DFT results

Crystal	Space group	Case	Method	Remark	Result
orthorhombic HfWSiC	Pmmm, no. 47	-	GGA-PBEsol	doubtful: it includes the strain energy of another functional's geometry	formation energy from the elements 0.35 eV/atom
ZrHfMoSi6	P2	-	MACE-MPA-0 (machine-learned potential)	-	bulk modulus B_0 185 GPa
Cs2CdSnBr2Cl4	I4/mmm	-	rev-vdW-DF2	-	theoretical band gap E_g 1.57 eV
monoclinic NaLiP2Se4	Cm, no. 8	-	PBEsol+D3	doubtful: it includes the strain energy of another functional's geometry	formation energy from the elements -0.52 eV/atom
AlB2-type ZrB2	P6/mmm	-	TPSS	-	mean density of states in a window of roughly ±0.2 eV centred on E_F 0.105 states/eV per atom
orthorhombic Hg2ZnS2Se	Imm2, no. 44	-	PET-OMat-S (machine-learned potential)	-	lowest zone-center optical phonon frequency (negative if imaginary) 28.10 1/cm
tetragonal Ruddlesden-Popper Sr3Hf2O7	I4/mmm, no. 139	-0.8% (001) biaxial strain	MACE-MPA-0+D3(BJ) (machine-learned potential)	-	strain energy E_s 1.879 meV atom⁻¹; ⟨σ_∥⟩ (tension positive) -2.610 GPa
trigonal Au4CoAgSn6	P3m1, no. 156	-	GGA-PBEsol	-	formation energy from the elements -0.16 eV/atom
cubic NiHg4	Im-3m, no. 229	under 6 GPa	r²SCAN	without LO-TO splitting	highest optical phonon frequency at Γ 246 1/cm
hexagonal NbWS4	P-6m2, no. 187	-	optB86b-vdW	-	mean density of states in a window of roughly ±0.2 eV centred on E_F 0.431 states/eV per atom
tetragonal Cd5S4Se	I4/mmm, no. 139	-	GGA-PBE	-	formation energy from the elements -0.56 eV/atom
tetragonal HfTa3N4	P4/mmm, no. 123	in the HfZr3N4 lattice	LAK	-	density of states at the Fermi level 0.432 states/eV per atom
monoclinic Ga3AlP3As	Cm, no. 8	+3% biaxial strain in (001), no Poisson relaxation	HSE06@PBE	-	theoretical band gap E_g 1.61 eV
tetragonal V4OsSb2	I4/mcm, no. 140	-	GGA-PBE	-	magnetization M 0.00 μB/atom
monoclinic GeSi2	C2/m, no. 12	+3% [100] uniaxial strain	r²SCAN	-	conduction-band effective mass 0.22 m_e
Ga5Al3N8	Cm	-0.75% uniaxial strain along [001]	PBE+D4	-	theoretical E_g^dir 2.781 eV